DFT results

Formula, Symmetry, Method, Remark, Highest-frequency Γ mode without LO–TO splitting [cm^-1]
Ti2GeAs3, "P-4m2, #115", PBEsol, without LO-TO splitting, 288